Simulation summary

r²SCAN+rVV10 run on OH-terminated amorphous HfO2 (6.7 OH nm⁻²), full inhibitor layer of p-toluidine (bound by toluidine + OH* → C7H8N* + H2O), 4.2 molecules per nm² in a 1.19 nm² surface cell (remark: this method missed its lab check on layers' densities and losses; one patch of a glass that a learned potential made; the full layer is unfavourable at 200 °C and 100 Pa) finished: mean ΔE_rxn per molecule = 0.29 eV